Calculated properties

- Mo-Cu-Al compound Mo2CuAl (P4/mmm): LDA D(E) averaged from about 0.2 eV below to about 0.2 eV above EF 0.484 states/eV per atom, average vF 5.591 10⁵ m/s